{"compound": "InSnSb", "space_group": "P3m1", "system": "Mg substituting for In, 1 in 9", "method": "r2SCAN+rVV10", "density of states within about 0.4 eV of the Fermi level [states/eV per atom]": 0.421}